DFT results

HSE gives the B_Si–Al_Si center in Si-I (charge -1, spin 1/2, about C3v symmetry, nucleus: Si with 4 Si at 2.36 to 2.37 Å, 6.11 Å from the atom with the most spin, mean of 3 alike) (remark: probably depends on the cell's size; the isotropic part lacks core polarization) a ²⁹Si isotropic hyperfine coupling constant of -3.56 MHz and a ²⁹Si anisotropic hyperfine parameter b (with A∥ = a + 2b) of -2.83 MHz.